Simulation summary

[r2SCAN+U shifted to the HSE06 gap] Fe3(PO4)2(OH)3 (Pbcn): onset of direct absorption at 1 per μm = 3.53 eV, computed onset above band gap = 0.02 eV, onset of direct absorption at 10 per μm = 4.15 eV, direct absorption at 589 nm = 0.00 per μm, efficiency of an ideal solar cell 0.5 μm thick by direct absorption = 1.1 %
[r2SCAN shifted to the HSE06 gap] Sr3(PO4)2 (Cmce): onset of direct absorption at 1 per μm = 7.23 eV, computed onset above band gap = 0.78 eV, onset of direct absorption at 10 per μm = 8.42 eV, direct absorption at 589 nm = 0.00 per μm, efficiency of an ideal solar cell 0.5 μm thick by direct absorption = 0.0 %
[r2SCAN+rVV10 shifted to the HSE06 gap] RbCuCl2 (R-3m): onset of direct absorption at 1 per μm = 5.58 eV, computed onset above band gap = 0.76 eV, onset of direct absorption at 10 per μm = 5.97 eV, direct absorption at 589 nm = 0.00 per μm, efficiency of an ideal solar cell 0.5 μm thick by direct absorption = 0.0 %
[r2SCAN+U+rVV10 shifted to the HSE06 gap] MnSeO4·5H2O (P-1): onset of direct absorption at 1 per μm = 4.92 eV, computed onset above band gap = 0.86 eV, onset of direct absorption at 10 per μm = 7.26 eV, direct absorption at 589 nm = 0.00 per μm, efficiency of an ideal solar cell 0.5 μm thick by direct absorption = 0.0 %
[r2SCAN+rVV10 shifted to the HSE06 gap] C9H12N2O6 (P1): onset of direct absorption at 1 per μm = 4.34 eV, computed onset above band gap = 0.01 eV, onset of direct absorption at 10 per μm = 4.48 eV, direct absorption at 589 nm = 0.00 per μm, efficiency of an ideal solar cell 0.5 μm thick by direct absorption = 0.0 %
[r2SCAN shifted to the HSE06 gap+SOC] RbTlCl2 (P4/mmm): onset of direct absorption at 1 per μm = 3.37 eV, computed onset above band gap = 0.72 eV, onset of direct absorption at 10 per μm = 4.16 eV, direct absorption at 589 nm = 0.00 per μm, efficiency of an ideal solar cell 0.5 μm thick by direct absorption = 1.5 %
[r2SCAN+rVV10 shifted to the HSE06 gap] MgInPuCl6 (P-31c): onset of direct absorption at 1 per μm = 3.36 eV, computed onset above band gap = 0.22 eV, onset of direct absorption at 10 per μm = 5.70 eV, direct absorption at 589 nm = 0.00 per μm, efficiency of an ideal solar cell 0.5 μm thick by direct absorption = 1.0 %
[r2SCAN+rVV10 shifted to the HSE06 gap] FrSbCl6 (C2/c): onset of direct absorption at 1 per μm = 3.58 eV, computed onset above band gap = 0.19 eV, onset of direct absorption at 10 per μm = 3.81 eV, direct absorption at 589 nm = 0.00 per μm, efficiency of an ideal solar cell 0.5 μm thick by direct absorption = 1.0 %
[r2SCAN+rVV10 shifted to the HSE06 gap] NdIBr2 (C2/m) (remark: 4f levels left out): onset of direct absorption at 1 per μm = 4.28 eV, computed onset above band gap = 0.32 eV, onset of direct absorption at 10 per μm = 4.43 eV, direct absorption at 589 nm = 0.00 per μm, efficiency of an ideal solar cell 0.5 μm thick by direct absorption = 0.0 %
[r2SCAN+rVV10 shifted to the HSE06 gap] CdMoTeO6 (P-421m): onset of direct absorption at 1 per μm = 4.41 eV, computed onset above band gap = 0.08 eV, onset of direct absorption at 10 per μm = 4.42 eV, direct absorption at 589 nm = 0.00 per μm, efficiency of an ideal solar cell 0.5 μm thick by direct absorption = 0.0 %
[r2SCAN+rVV10 shifted to the HSE06 gap] Rb2LiGeBr5 (Cmc2_1): onset of direct absorption at 1 per μm = 3.57 eV, computed onset above band gap = 0.32 eV, onset of direct absorption at 10 per μm = 4.36 eV, direct absorption at 589 nm = 0.00 per μm, efficiency of an ideal solar cell 0.5 μm thick by direct absorption = 0.9 %
[r2SCAN+rVV10 shifted to the HSE06 gap] C6H8Na2O11S2 (P-1): onset of direct absorption at 1 per μm = 4.46 eV, computed onset above band gap = 0.15 eV, onset of direct absorption at 10 per μm = 4.49 eV, direct absorption at 589 nm = 0.00 per μm, efficiency of an ideal solar cell 0.5 μm thick by direct absorption = 0.0 %
[r2SCAN+rVV10 shifted to the HSE06 gap] C12H32Cl2MgN4O6 (P-1): onset of direct absorption at 1 per μm = 5.94 eV, computed onset above band gap = 0.05 eV, onset of direct absorption at 10 per μm = 6.13 eV, direct absorption at 589 nm = 0.00 per μm, efficiency of an ideal solar cell 0.5 μm thick by direct absorption = 0.0 %
[r2SCAN+rVV10 shifted to the HSE06 gap] C5H6N6S4 (P-1): onset of direct absorption at 1 per μm = 3.58 eV, computed onset above band gap = 0.15 eV, onset of direct absorption at 10 per μm = 4.09 eV, direct absorption at 589 nm = 0.00 per μm, efficiency of an ideal solar cell 0.5 μm thick by direct absorption = 0.9 %
[r2SCAN+rVV10 shifted to the HSE06 gap] C12H10O2 (P2_1/c): onset of direct absorption at 1 per μm = 3.27 eV, computed onset above band gap = 0.00 eV, onset of direct absorption at 10 per μm = 3.37 eV, direct absorption at 589 nm = 0.00 per μm, efficiency of an ideal solar cell 0.5 μm thick by direct absorption = 2.3 %
[r2SCAN+rVV10 shifted to the HSE06 gap] C12H14O6 (P2_1/c): onset of direct absorption at 1 per μm = 3.21 eV, computed onset above band gap = 0.04 eV, onset of direct absorption at 10 per μm = 3.21 eV, direct absorption at 589 nm = 0.00 per μm, efficiency of an ideal solar cell 0.5 μm thick by direct absorption = 1.8 %
[r2SCAN shifted to the HSE06 gap] Cs2TiGe3O9 (P63/m): onset of direct absorption at 1 per μm = 5.17 eV, computed onset above band gap = 0.24 eV, onset of direct absorption at 10 per μm = 5.41 eV, direct absorption at 589 nm = 0.00 per μm, efficiency of an ideal solar cell 0.5 μm thick by direct absorption = 0.0 %
[r2SCAN shifted to the HSE06 gap] K3NdSi2O7 (P6_3/mcm) (remark: 4f levels left out): onset of direct absorption at 1 per μm = 6.14 eV, computed onset above band gap = 1.02 eV, onset of direct absorption at 10 per μm = 7.24 eV, direct absorption at 589 nm = 0.00 per μm, efficiency of an ideal solar cell 0.5 μm thick by direct absorption = 0.0 %
[r2SCAN+rVV10 shifted to the HSE06 gap] C30H26CuN4O4 (P-1): onset of direct absorption at 1 per μm = 4.24 eV, computed onset above band gap = 0.48 eV, onset of direct absorption at 10 per μm = 5.39 eV, direct absorption at 589 nm = 0.00 per μm, efficiency of an ideal solar cell 0.5 μm thick by direct absorption = 0.0 %
[r2SCAN shifted to the HSE06 gap] NaCuZr2F11 (P-1): onset of direct absorption at 1 per μm = 5.10 eV, computed onset above band gap = 0.01 eV, onset of direct absorption at 10 per μm = 8.67 eV, direct absorption at 589 nm = 0.00 per μm, efficiency of an ideal solar cell 0.5 μm thick by direct absorption = 0.0 %
[r2SCAN shifted to the HSE06 gap] Na2ZnPt2O6 (C2/m): onset of direct absorption at 1 per μm = 3.84 eV, computed onset above band gap = 0.18 eV, onset of direct absorption at 10 per μm = 4.22 eV, direct absorption at 589 nm = 0.00 per μm, efficiency of an ideal solar cell 0.5 μm thick by direct absorption = 0.2 %
[r2SCAN shifted to the HSE06 gap] NaLiMgO2 (P3m1): onset of direct absorption at 1 per μm = 4.70 eV, computed onset above band gap = 0.06 eV, onset of direct absorption at 10 per μm = 5.96 eV, direct absorption at 589 nm = 0.00 per μm, efficiency of an ideal solar cell 0.5 μm thick by direct absorption = 0.0 %
[r2SCAN shifted to the HSE06 gap+SOC] Pa2PoO7 (R-3m): onset of direct absorption at 1 per μm = 3.86 eV, computed onset above band gap = 0.35 eV, onset of direct absorption at 10 per μm = 3.89 eV, direct absorption at 589 nm = 0.00 per μm, efficiency of an ideal solar cell 0.5 μm thick by direct absorption = 0.1 %
[r2SCAN+rVV10 shifted to the HSE06 gap] GdRhBr6 (C2): onset of direct absorption at 1 per μm = 3.10 eV, computed onset above band gap = 0.32 eV, onset of direct absorption at 10 per μm = 3.27 eV, direct absorption at 589 nm = 0.00 per μm, efficiency of an ideal solar cell 0.5 μm thick by direct absorption = 3.3 %